r2SCAN gives a Si vacancy next to a Ge atom occupying a Si lattice site in beta-Si$_3$N$_4$ (charge q = -2, host site N (CN 3, d(N–Si) = 1.73 Å)) a net Bader charge of one nitrogen atom located 3.1 Å from the centre of the defect of -2.31 e, an average net Bader charge of 2 silicon atoms at a distance of 3.3 Å from the defect centre of 3.10 e, an average net Bader charge of 2 nitrogen atoms at a distance of 3.4 Å from the defect centre of -2.34 e, an average net Bader charge of 2 silicon atoms at a distance of 3.9 Å from the defect centre of 3.09 e, an average net Bader charge of 2 silicon atoms at a distance of 4.3 Å from the defect centre of 3.10 e and a net Bader charge of one nitrogen atom located 4.8 Å from the centre of the defect of -2.34 e.